Calculated properties

TiC/HfO₂ (1.8 nm)/SiO₂ (0.7 nm) with 3 N in the oxygen plane and 4 Hf in the contact plane; drift-diffusion with the PBEsol barrier (HSE06 oxide band edges); threshold voltage -0.368 V